Simulation summary

## MgLa$_2$TiO$_6$ (P2$_1$/c, No. 14), sheared by +2.25% between the [010] and [100] axes
LAK results
calculated smallest direct gap: 3.951 eV